Calculated properties

Fe6Ge6Mn (P6/mmm) / DFT (r2SCAN) / formation energy -0.06 eV/atom
Au3VSSe3 (R3m) / hybrid DFT (HSE06) / formation energy -0.32 eV/atom
AuK5O2Se (P4/mmm) / MACE-MPA-0 (machine-learned potential) / formation energy -1.15 eV/atom
Ti8W (I4/mmm) / DFT (r2SCAN) / formation energy 0.09 eV/atom
Cr2Cu2Pb2S5Te (Pm) / SCAN+rVV10 (remark: doubtful: it includes the strain energy of another functional's geometry) / formation energy -0.56 eV/atom
HgPb2Se4Zn (Pmmm) / MACE-MPA-0 (machine-learned potential) / formation energy -0.34 eV/atom
AgFe8 (I4/mmm), spin-polarized, FM / DFT (PBEsol) / formation energy 0.18 eV/atom
BaCd2Pd (Cmcm) / PET-OMat-S (machine-learned potential) / formation energy -0.48 eV/atom
Co2Fe2Ni5 (C2/m) / DFT (PBEsol) / formation energy -0.03 eV/atom
CrRh3 (Pmmn) / DFT (LDA) (remark: doubtful: it includes the strain energy of another functional's geometry) / formation energy -0.11 eV/atom
HfMgO4Zn (Cm) / MACE-MPA-0+D3(BJ) (machine-learned potential) / formation energy -2.83 eV/atom
HfTa2W8 (C2/m) / SOGGA11 (remark: doubtful: it includes the strain energy of another functional's geometry) / formation energy -0.03 eV/atom